Simulation summary

We ran rev-vdW-DF2 on the reaction Al(dmap)(CH3)* → Al(dmap)* + CH3* on Al/Ni-terminated NiAl(110) precovered with 3.2 Al(CH3) per nm² (0.94 nm² cell, dmap: 1-dimethylamino-2-propoxide) and found that its transition-state Al–C bond length for the bond being broken is 2.79 Å, its magnitude of the imaginary frequency at the transition state in the rigid-slab approximation is 61 cm^-1, its net charge on the adsorbate at the saddle point (Bader partitioning) is 0.09 e and its zero-point energy contribution to the forward activation barrier is -0.04 eV.

When the band of the Ru-C stretch of C bonded to O, Ru and two W (the lower in wavenumber of 2 such; one mode per cell) at the reacting site after the step Ru(dmbd)(CO)3 → Ru(dmbd)(CO)2* + CO* (dmbd = 2,3-dimethylbutadiene) on bare W(110) surface (1.1 nm² supercell) is calculated with r2SCAN+rVV10 (remark: not checked against measurements; the product may have lower forms), the integrated IR absorption intensity per cell, polarised along the surface normal is 0.3 km/mol.

When Al3Sc (Pm-3m) (L12 structure, in compression along [111], other stresses relaxed) is calculated with RPBE, the compressive true stress σ_true at 12% compressive strain is 26.2 GPa.

When the recoil ejection of F from the surface of fluorinated α-Al2O3(0001), with 15.3 bridging F per nm², then modified (O replaced by 2 F: 0.7 per nm²) (outermost F atom with 1 F-Al bond to the surface, 8.38 eV recoil along the outward surface normal, 1.37 nm² cell, 0 K, single trajectory) is calculated with r2SCAN molecular dynamics, the fluorine height increase Δh at 6.11 fs is 0.53 Å, the fluorine height increase Δh at 13.46 fs is 1.06 Å, the fluorine height increase Δh at 21.12 fs is 1.50 Å, the fluorine height increase Δh at 32.84 fs is 2.03 Å, the fluorine height increase Δh at 47.78 fs is 2.56 Å and the fluorine height increase Δh at 65.56 fs is 3.07 Å.

We ran HSE06 on r2SCAN geometries on a Ga atom (bonded to 4 O; 3.19 Å from the defect) at an O vacancy holding two H (charge 0; as two H on metals; the missing O was bonded to 3 Ga; nearest metals Ga at 1.9 Å, Ga at 2.0 Å, Ga at 2.1 Å, Ga at 3.7 Å and Ga at 3.9 Å) in amorphous In-Ga-O with In:Ga = 1:5 (remark: such values missed their lab check; a learned potential made the glass) and found that its ⁷¹Ga C_Q is 9.9 MHz.

We ran r2SCAN meta-GGA on Sn substituting for Ga, with F added, near the a-Al2O3/a-InGaZnO4 interface (in the amorphous InGaZnO4, 0.6 Å away from interface 1) (remark: one site in one model; the passivant doesn't stay bonded at the defect; its depth differs with its charge; not checked against measurements) and found that its fluorine binding energy with respect to interstitial F 6.3 Å into amorphous InGaZnO4 (positive = bound), Fermi level at the valence-band maximum of amorphous InGaZnO4 is 0.60 eV, its energy to release F to an interstitial site 6.3 Å into amorphous InGaZnO4, Fermi level at mid-gap of amorphous InGaZnO4 is 0.60 eV and its EB, positive when bound, relative to interstitial F 6.3 Å deep in amorphous InGaZnO4, EF = E_CBM of amorphous InGaZnO4 is 0.60 eV.

We ran HSE06 on r2SCAN geometries on an O atom (bonded to 1 Ga and 2 Zn; 3.51 Å from the defect) at interstitial H (charge -1; as H on metal; nearest metals Ga at 1.6 Å, Zn at 2.5 Å, Zn at 3.0 Å, Zn at 3.1 Å and Zn at 3.2 Å) in amorphous Ga-Zn-O with Ga:Zn = 2:1 (remark: such values missed their lab check; a learned potential made the glass; usually not the lowest form at this charge) and found that its oxygen-17 quadrupolar coupling C_Q is 3.80 MHz.

We ran r2SCAN meta-GGA on the H_i-Si_In associate in CuAu-I ordered In0.5Ga0.5As (In and Ga in alternate (001) planes (the real alloy is mostly random), charge 0, Cs symmetry, local vibrational mode: the 2nd highest of 5, a bend or wag of H across its bond to Si) and found that its change in harmonic wavenumber upon deuteration at the defect's H site is -257.5 cm^-1 and its ν(H)/ν(D) (harmonic, H → D at the defect) is 1.406.

We ran HSE06 on r2SCAN geometries on an O atom (bonded to 3 Ga; 2.95 Å from the defect) at interstitial H (charge -1; as H on metal; nearest metals Ga at 1.6 Å, Ga at 2.0 Å, Ga at 3.1 Å, Ga at 3.6 Å and Ga at 3.6 Å) in a-Ga2O3 (remark: such values missed their lab check; a learned potential made the glass; usually not the lowest form at this charge) and found that its oxygen-17 quadrupolar coupling C_Q is 5.10 MHz.

We ran rev-vdW-DF2 on WCl adsorbed on Si-terminated tetragonal WSi2(112) precovered with 14.5 O per nm² (1.24 nm² cell) (remark: the surface itself rearranges; the layer rearranges into a higher form than its reference, and a lower one may exist; the layer has a lower arrangement that the search missed; may include a further rebuilding of the surface) and found that its minimum adsorbate–surface W–Si distance is 2.59 Å, its shortest W_ads–W_surf distance is 3.29 Å and its W-Cl bond length of the adsorbed species is 2.30 Å.

When the gas-phase dissociative ionization e⁻ + VHEt3 → VHEt2 + C2H5⁺ + 2 e⁻ is calculated with PBE0-D3(BJ)//ωB97X-D3(BJ) (remark: not checked against measurements), the thermodynamic threshold (T = 0 K) is 9.89 eV.

We ran r2SCAN meta-GGA on P on S's site in zinc-blende ZnS (F-43m) (charge 0, D2d but nearly Td symmetry, atom: the defect's P, with 4 Zn as neighbours) (remark: a nearby empty level may soften the modes too much; the cell may be too small; may depend on the cell's size and k-points) and found that its highest local vibrational mode (LVM) frequency with only this atom allowed to move is 293 cm^-1, its second-highest vibrational wavenumber from the single-atom partial Hessian (all other atoms frozen) is 256 cm^-1 and its lowest vibrational wavenumber from the single-atom partial Hessian (all other atoms frozen) is 256 cm^-1.

When a single Co adatom on Ga-substituted Al(111) (Ga in 1/4 of the top layer) is calculated with r2SCAN+rVV10 (remark: the adatom is metastable, as it's lower once it enters or rearranges the surface; functionals disagree on its spin; the added element's arrangement is assumed), the place-exchange energy with a surface atom is -1.850 eV.

We ran HSE06 on r2SCAN geometries on a Ga atom (bonded to 4 O; 2.93 Å from the defect) at an O vacancy with one H 2.2 Å away (charge -1; as H on metal; the missing O was bonded to 2 In and 1 Ga; the metals nearest to the vacant site are In at 1.4 Å, In at 1.9 Å, Ga at 2.9 Å, Zn at 3.0 Å and Ga at 3.1 Å) in amorphous InGaZnO4 of low density (5.53 g/cm³) (remark: such values missed their lab check; a learned potential made the glass; it may ionize in a larger cell; metals trap two of the electrons, and in HSE06 such forms are almost never as stable as charge +1) and found that its ⁷¹Ga C_Q is 15.4 MHz.

When an O atom (bonded to C, and to Ti of the surface; one of 2 alike) of intact adsorbed W(CO)6 on bare TiO2 anatase (101) surface (surface concentration Γ = 0.86 nm⁻²) is calculated with HSE06 ΔSCF on r2SCAN+rVV10 geometries (remark: its lab check passed, but had no case like this), the O 1s BE (vs. E_vac of the adsorbate-free surface, one-point calibration to experiment) is 539.44 eV and the O 1s core-level shift with respect to the substrate line is 3.80 eV.

When Si-site Se impurity at the 90-degree Shockley partial dislocation in Si (Fd-3m) (Burgers vector 1/6⟨112⟩, line along ⟨110⟩, glide plane (111), core structure: glide set, with the single-period reconstruction, one defect per 15.4 Å of line) is calculated with r2SCAN meta-GGA, the distance between selenium and its closest atom in the bulk, charge +1 is 2.54 Å, the Löwdin atomic charge on Se in the bulk (q = +1) is 0.04 e and the local magnetic moment of Se in the bulk host, charge state +1 (Hirshfeld partitioning) is 0.05 μB.